First-principles data

[r2SCAN+rVV10] monoclinic Au2SbSe3 (space group C2/m, no. 12), treated as non-magnetic: mean atomic volume = 25.1 Å3/atom
[r2SCAN+rVV10] trigonal AlTiNS2 (space group P-3m1, no. 164): magnetic moment per atom = 0.00 μ_B/atom